Calculated properties

DD-PBE0 on r2SCAN geometries gives an extra Pt atom in hydrogenated amorphous silicon nitride (SiN:H) with 20% H (charge +4, Fermi level at mid-gap, mean over cells' lowest sites) (remark: not checked against measurements; the glass is a bond-switching model; charge or spin leaves the guest in some cells; the guest binds to a flaw of the glass in some cells) an insertion energy relative to an isolated Pt atom of 3.31 eV.

HSE06 on r2SCAN geometries gives an extra Rh atom in amorphous Ga2O3 (charge 0, mean over cells' lowest sites) (remark: not checked against measurements; a learned potential made the glass; charge or spin leaves the guest in some cells; an electronic state is unsure) an insertion energy relative to an isolated Rh atom of -2.61 eV.

HSE06 on r2SCAN geometries predicts that an extra Hf atom in amorphous Si3N4 (charge +1, Fermi level at mid-gap, mean over cells' lowest sites) (remark: not checked against measurements; a learned potential made the glass; the guest binds to a flaw of the glass in some cells; charge or spin leaves the guest in some cells) has an insertion energy relative to an isolated Hf atom of -6.14 eV.

optB86b-vdW on r2SCAN geometries predicts that Sb at the Mo position in Mo2C (molybdenum hemicarbide) (Pbcn) (rich limits from the elemental reference phases or the onset of spontaneous vacancy formation, neglecting secondary compound phases) (remark: not checked against measurements) has a solution energy of Sb under Mo-rich conditions, relative to bulk Sb of 4.00 eV and a solution energy of Sb under C-rich conditions, relative to bulk Sb of 3.72 eV.

RPBE on r2SCAN geometries predicts that Rh at the Al position in AuAl2 (gold dialuminide) (Fm-3m) (rich limits from the elemental reference phases or the onset of spontaneous vacancy formation, neglecting secondary compound phases) (remark: not checked against measurements) has a solution energy of Rh under Au-rich conditions, relative to bulk Rh of 0.25 eV and a solution energy of Rh under Al-rich conditions, relative to bulk Rh of 0.88 eV.

PBEsol on r2SCAN geometries gives interstitial Zn in NiSi2 (Fm-3m) (remark: not checked against measurements; it pushes an atom of Si off its site) a heat of solution of Zn from bulk zinc of 3.34 eV.

RPBE on r2SCAN geometries gives interstitially incorporated Nb in amorphous W64B20N16 (atom relaxed after insertion at the largest voids, unweighted mean over sites) (remark: not checked against measurements; a learned potential made the glass) an insertion energy relative to bulk Nb of -0.06 eV.

r²SCAN predicts that La at the Zr position in ZrN (zirconium(III) nitride) (Fm-3m) (rich limits from the elemental reference phases or the onset of spontaneous vacancy formation, neglecting secondary compound phases) (remark: not checked against measurements) has a solution energy of La under Zr-rich conditions, relative to bulk La of 1.63 eV and a solution energy of La under N-rich conditions, relative to bulk La of -0.59 eV.